First-principles data

Compound, Case, Method, Remark, Result
a-InZnO (In:Zn = 2:1), "O atom (bonded to 3 In at 2.10 to 2.18 Å), pristine, quenched model 8", HSE06 on r²SCAN geometries, such values missed their lab check; a learned potential made the glass, quadrupole coupling C_Q of ¹⁷O 4.57 MHz
amorphous In-Zn oxide (In:Zn = 1:5), "O atom (bonded to 1 In and 2 Zn; to 1 In and 3 Zn without the defect; 3.05 Å from the defect) at an O vacancy holding one H (charge +1; as H on metal; the missing O was bonded to 1 In and 3 Zn; nearest metals In at 2.0 Å, Zn at 2.1 Å, Zn at 2.3 Å, Zn at 3.1 Å and Zn at 3.2 Å)", LAK on r²SCAN geometries, such values missed their lab check; a learned potential made the glass, quadrupole coupling C_Q of ¹⁷O 4.86 MHz
amorphous phase of In-Ga-Zn-O with 1:1:2 cation stoichiometry, "O atom (bonded to 2 In and 2 Zn; 2.52 Å from the defect) at interstitial H (charge -1; as H on metal; nearest metals Zn at 1.8 Å, Zn at 1.8 Å, Zn at 2.5 Å, Zn at 2.7 Å and In at 3.0 Å)", DFT-r2SCAN, such values missed their lab check; a learned potential made the glass; usually not the lowest form at this charge, quadrupole coupling C_Q of ¹⁷O 1.70 MHz; field-gradient asymmetry η 0.57
amorphous Ga-Zn oxide (Ga:Zn = 2:1), "O atom (bonded to 3 Zn at 1.83 to 1.89 Å), defect-free, quenched sample 6", DFT-r2SCAN, such values missed their lab check; a learned potential made the glass, quadrupole coupling C_Q of ¹⁷O 3.96 MHz; field-gradient asymmetry η 0.39
amorphous phase of In-Ga-Zn-O with 2:1:2 cation stoichiometry, "O atom (bonded to 1 In, 1 Ga and 1 Zn; to 1 In, 1 Ga and 2 Zn without the defect; 2.84 Å from the defect) at an O vacancy (charge +2; the missing O was bonded to 1 In, 1 Ga and 1 Zn; nearest metals Zn at 2.7 Å, Zn at 2.7 Å, Ga at 2.8 Å, In at 3.1 Å and Ga at 3.6 Å)", HSE06 on r²SCAN geometries, "such values missed their lab check; a learned potential made the glass; includes a lasting rearrangement of the glass; the sign means little, as η is near 1", quadrupole coupling C_Q of ¹⁷O -4.85 MHz
amorphous In-Ga-Zn oxide (In:Ga:Zn = 1:2:1), "O atom (bonded to 2 Ga and 1 Zn; 2.79 Å from the defect) at an O vacancy holding one H (charge -1; as H on metal; the missing O was bonded to 1 In and 2 Ga; nearest metals Ga at 1.7 Å, Ga at 2.1 Å, Ga at 2.5 Å, In at 3.2 Å and In at 3.4 Å)", HSE06 on r²SCAN geometries, "such values missed their lab check; a learned potential made the glass; metals trap two of the electrons, and in HSE06 such forms are almost never as stable as charge +1; includes a lasting rearrangement of the glass", quadrupole coupling C_Q of ¹⁷O 5.70 MHz
a-GaZnO (Ga:Zn = 5:1), "O atom (bonded to 3 Ga at 1.83 to 1.93 Å) (the lower in coupling of 2 such), pristine, quenched model 8", DFT-r2SCAN, such values missed their lab check; a learned potential made the glass, quadrupole coupling C_Q of ¹⁷O 5.42 MHz; field-gradient asymmetry η 0.72
amorphous In-Ga-Zn oxide (In:Ga:Zn = 10:1:1), "O atom (bonded to 4 In; 2.90 Å from the defect) at an O vacancy (charge 0; the missing O was bonded to 2 In and 1 Ga; nearest metals Ga at 1.5 Å, In at 1.6 Å, In at 2.3 Å, In at 3.2 Å and In at 3.5 Å)", HSE06 on r²SCAN geometries, "such values missed their lab check; a learned potential made the glass; the sign means little, as η is near 1", quadrupole coupling C_Q of ¹⁷O -2.69 MHz
amorphous In-Ga oxide (In:Ga = 1:5), "O atom (bonded to 1 In and 2 Ga; 3.97 Å from the defect) at interstitial H (charge -1; as H on metal; nearest metals Ga at 1.7 Å, In at 1.8 Å, Ga at 2.3 Å, In at 2.8 Å and Ga at 3.6 Å)", LAK on r²SCAN geometries, such values missed their lab check; a learned potential made the glass; usually not the lowest form at this charge, quadrupole coupling C_Q of ¹⁷O 5.40 MHz
amorphous phase of In-Ga-Zn-O with 3:2:1 cation stoichiometry, "O atom (bonded to 3 In and 1 Ga; 2.46 Å from the defect) at an O vacancy with one H 2.8 Å away (charge -1; as H on metal; the missing O was bonded to 4 In; the metals nearest to the vacant site are In at 1.7 Å, In at 2.0 Å, In at 2.2 Å, In at 2.4 Å and Ga at 3.4 Å)", HSE06 on r²SCAN geometries, "such values missed their lab check; a learned potential made the glass; it may ionize in a larger cell; metals trap two of the electrons, and in HSE06 such forms are almost never as stable as charge +1; the sign means little, as η is near 1", quadrupole coupling C_Q of ¹⁷O -2.37 MHz
a-InZnO (In:Zn = 1:1), "O atom (bonded to 3 In and 2 Zn; 3.33 Å from the defect) at an O vacancy holding two H (charge 0; as two H on metals; the missing O was bonded to 3 In; nearest metals In at 1.9 Å, In at 2.3 Å, In at 2.4 Å, Zn at 3.2 Å and Zn at 3.3 Å)", LAK on r²SCAN geometries, "such values missed their lab check; a learned potential made the glass; includes a lasting rearrangement of the glass; the sign means little, as η is near 1", quadrupole coupling C_Q of ¹⁷O -0.65 MHz
amorphous Ga2O3 (a-Ga2O3), "O atom (bonded to 3 Ga; 3.66 Å from the defect) at interstitial H (charge -1; as H on metal; nearest metals Ga at 1.5 Å, Ga at 2.2 Å, Ga at 2.7 Å, Ga at 2.8 Å and Ga at 2.9 Å)", LAK on r²SCAN geometries, such values missed their lab check; a learned potential made the glass; usually not the lowest form at this charge, quadrupole coupling C_Q of ¹⁷O 5.64 MHz
a-GaZnO (Ga:Zn = 1:2), "O atom (bonded to 1 Ga and 3 Zn at 1.91 to 2.21 Å), pristine, quenched model 5", HSE06 on r²SCAN geometries, such values missed their lab check; a learned potential made the glass, quadrupole coupling C_Q of ¹⁷O 3.52 MHz
amorphous In-Ga-Zn oxide (In:Ga:Zn = 3:1:1), "O atom (bonded to 3 In and 1 Zn; 2.97 Å from the defect) at an O vacancy (charge 0; the missing O was bonded to 2 In and 1 Ga; nearest metals In at 1.4 Å, Ga at 1.8 Å, In at 2.9 Å, In at 3.3 Å and Zn at 3.5 Å)", HSE06 on r²SCAN geometries, such values missed their lab check; a learned potential made the glass; includes a lasting rearrangement of the glass, quadrupole coupling C_Q of ¹⁷O -3.78 MHz
a-InGaO (In:Ga = 1:1), "O atom (bonded to 2 In and 2 Ga at 1.85 to 2.49 Å), pristine, quenched model 7", DFT-r2SCAN, such values missed their lab check; a learned potential made the glass, quadrupole coupling C_Q of ¹⁷O 3.48 MHz; field-gradient asymmetry η 0.52
underdense amorphous InGaZnO4 of density 5.24 g/cm³, "O atom (bonded to 2 In and 1 Zn; 3.98 Å from the defect) at interstitial H (charge +1; as a hydroxyl; nearest metals Zn at 2.4 Å, Zn at 2.4 Å, Zn at 2.7 Å, In at 2.8 Å and Ga at 2.9 Å)", HSE06 on r²SCAN geometries, such values missed their lab check; a learned potential made the glass; includes a lasting rearrangement of the glass, quadrupole coupling C_Q of ¹⁷O 5.41 MHz
amorphous In-Zn oxide (In:Zn = 5:1), "O atom (bonded to 2 In and 1 Zn; 2.89 Å from the defect) at an O vacancy holding one H (charge -1; as H on metal; the missing O was bonded to 3 In; nearest metals In at 1.8 Å, In at 2.1 Å, In at 2.4 Å, In at 3.4 Å and In at 3.6 Å)", HSE06 on r²SCAN geometries, "such values missed their lab check; a learned potential made the glass; it may ionize in a larger cell; metals trap two of the electrons, and in HSE06 such forms are almost never as stable as charge +1", quadrupole coupling C_Q of ¹⁷O 5.09 MHz
a-GaZnO (Ga:Zn = 1:1), "O atom (bonded to 1 Ga and 3 Zn; 2.61 Å from the defect) at an O vacancy (charge 0; the missing O was bonded to 1 Ga and 3 Zn; nearest metals Zn at 1.5 Å, Zn at 1.6 Å, Zn at 1.9 Å, Ga at 1.9 Å and Zn at 3.7 Å)", LAK on r²SCAN geometries, "such values missed their lab check; a learned potential made the glass; the sign means little, as η is near 1", quadrupole coupling C_Q of ¹⁷O -2.29 MHz
amorphous phase of In-Ga-Zn-O with 5:1:6 cation stoichiometry, "O atom (bonded to 2 In and 2 Zn; 3.67 Å from the defect) at interstitial H (charge -1; as a hydroxyl; nearest metals Zn at 2.3 Å, Zn at 2.4 Å, Zn at 2.5 Å, In at 2.9 Å and Zn at 2.9 Å)", HSE06 on r²SCAN geometries, "such values missed their lab check; a learned potential made the glass; it may ionize in a larger cell; metals trap two of the electrons, and in HSE06 such forms are almost never as stable as charge +1; includes a lasting rearrangement of the glass", quadrupole coupling C_Q of ¹⁷O -1.78 MHz
a-InZnO (In:Zn = 1:2), "O atom (bonded to 3 In and 1 Zn; 3.16 Å from the defect) at an O vacancy holding two H (charge 0; as two H on metals; the missing O was bonded to 2 In and 2 Zn; nearest metals In at 2.1 Å, Zn at 2.2 Å, Zn at 2.4 Å, In at 2.8 Å and Zn at 3.0 Å)", LAK on r²SCAN geometries, "such values missed their lab check; a learned potential made the glass; includes a lasting rearrangement of the glass; the sign means little, as η is near 1", quadrupole coupling C_Q of ¹⁷O 2.05 MHz
amorphous phase of In-Ga-Zn-O with 1:3:6 cation stoichiometry, "O atom (bonded to 2 Ga and 1 Zn at 1.84 to 1.95 Å) (the higher in coupling of 2 such), pristine, quenched model 8", DFT-r2SCAN, such values missed their lab check; a learned potential made the glass, quadrupole coupling C_Q of ¹⁷O 4.66 MHz; field-gradient asymmetry η 0.52
amorphous In-Ga-Zn oxide (In:Ga:Zn = 2:1:3), "O atom (bonded to 4 Zn; 2.97 Å from the defect) at an O vacancy holding one H (charge +1; as H on metal; the missing O was bonded to 1 In and 2 Zn; nearest metals Zn at 1.8 Å, In at 2.0 Å, Zn at 2.6 Å, Zn at 3.4 Å and Zn at 3.4 Å)", HSE06 on r²SCAN geometries, such values missed their lab check; a learned potential made the glass, quadrupole coupling C_Q of ¹⁷O 1.77 MHz
a-InZnO (In:Zn = 1:3), "O atom (bonded to 4 Zn at 1.89 to 2.02 Å), pristine, quenched model 6", HSE06 on r²SCAN geometries, such values missed their lab check; a learned potential made the glass, quadrupole coupling C_Q of ¹⁷O -2.69 MHz
amorphous phase of In-Ga-Zn-O with 1:4:1 cation stoichiometry, "O atom (bonded to 3 Ga; 3.80 Å from the defect) at an O vacancy holding two H (charge +2; as one H on metal and a hydroxyl; the missing O was bonded to 1 In, 1 Ga and 1 Zn; nearest metals Ga at 2.0 Å, In at 2.2 Å, Zn at 2.2 Å, Ga at 3.2 Å and Ga at 3.8 Å)", DFT-r2SCAN, such values missed their lab check; a learned potential made the glass, quadrupole coupling C_Q of ¹⁷O 5.24 MHz; field-gradient asymmetry η 0.40
a-InGaO (In:Ga = 3:1), "O atom (bonded to 3 In; 3.99 Å from the defect) at an O vacancy (charge +2; the missing O was bonded to 3 In and 1 Ga; nearest metals In at 2.2 Å, Ga at 2.2 Å, In at 2.3 Å, In at 2.5 Å and In at 3.3 Å)", DFT-r2SCAN, such values missed their lab check; a learned potential made the glass; the structure isn't a minimum in HSE06, quadrupole coupling C_Q of ¹⁷O 5.03 MHz; field-gradient asymmetry η 0.62
a-InGaO (In:Ga = 1:2), "O atom (of a hydroxyl; neighbours Ga at 1.86 Å (which has 4 O), Ga at 1.88 Å (5 O); H at 0.994 Å; 0.99 Å from the defect) at interstitial H (charge +1; as a hydroxyl; nearest metals Ga at 2.5 Å, Ga at 2.6 Å, Ga at 2.8 Å, Ga at 2.9 Å and In at 3.1 Å)", LAK on r²SCAN geometries, such values missed their lab check; a learned potential made the glass; includes a lasting rearrangement of the glass, quadrupole coupling C_Q of ¹⁷O 6.25 MHz; field-gradient asymmetry η 0.73
amorphous phase of In-Ga-Zn-O with 2:3:1 cation stoichiometry, "O atom (bonded to 1 In, 1 Ga and 1 Zn; 3.57 Å from the defect) at interstitial H (charge +1; as a hydroxyl; nearest metals Ga at 2.5 Å, In at 2.6 Å, In at 2.6 Å, In at 2.8 Å and Zn at 3.2 Å)", HSE06 on r²SCAN geometries, "such values missed their lab check; a learned potential made the glass; includes a lasting rearrangement of the glass; the sign means little, as η is near 1", quadrupole coupling C_Q of ¹⁷O -5.80 MHz
amorphous phase of In-Ga-Zn-O with 4:1:1 cation stoichiometry, "O atom (bonded to 2 In and 1 Ga; to 3 In and 1 Ga without the defect; 2.66 Å from the defect) at an O vacancy with one H 3.6 Å away (charge -1; as H on metal; the missing O was bonded to 2 In, 1 Ga and 1 Zn; the metals nearest to the vacant site are Zn at 1.8 Å, In at 1.8 Å, Zn at 2.5 Å, In at 2.7 Å and In at 3.5 Å)", HSE06 on r²SCAN geometries, "such values missed their lab check; a learned potential made the glass; it may ionize in a larger cell; metals trap two of the electrons, and in HSE06 such forms are almost never as stable as charge +1", quadrupole coupling C_Q of ¹⁷O 3.84 MHz
amorphous phase of In-Ga-Zn-O with 1:1:4 cation stoichiometry, "O atom (bonded to 1 In, 1 Ga and 2 Zn; 3.54 Å from the defect) at an O vacancy holding two H (charge +2; as one H on metal and a hydroxyl; the missing O was bonded to 2 In and 2 Zn; nearest metals In at 1.9 Å, Zn at 2.1 Å, Zn at 2.2 Å, Ga at 3.1 Å and In at 3.2 Å)", LAK on r²SCAN geometries, such values missed their lab check; a learned potential made the glass, quadrupole coupling C_Q of ¹⁷O 1.72 MHz
amorphous In2O3 (a-In2O3), "O atom (bonded to 4 In; 2.80 Å from the defect) at an O vacancy (charge +2; the missing O was bonded to 3 In; nearest metals In at 2.0 Å, In at 2.1 Å, In at 2.2 Å, In at 3.4 Å and In at 3.6 Å)", DFT-r2SCAN, such values missed their lab check; a learned potential made the glass, quadrupole coupling C_Q of ¹⁷O 1.03 MHz; field-gradient asymmetry η 0.59
amorphous In-Ga-Zn oxide (In:Ga:Zn = 1:3:2), "O atom (bonded to 1 In, 1 Ga and 1 Zn at 1.83 to 2.14 Å), defect-free, quenched sample 6", DFT-r2SCAN, such values missed their lab check; a learned potential made the glass, quadrupole coupling C_Q of ¹⁷O 4.91 MHz; field-gradient asymmetry η 0.35
a-InGaO (In:Ga = 2:1), "O atom (bonded to 1 In and 2 Ga; 1.79 Å from the defect) at interstitial H (charge +1; as a hydroxyl; nearest metals In at 2.4 Å, In at 2.4 Å, In at 2.7 Å, Ga at 2.7 Å and Ga at 2.9 Å)", DFT-r2SCAN, such values missed their lab check; a learned potential made the glass, quadrupole coupling C_Q of ¹⁷O 3.98 MHz; field-gradient asymmetry η 0.66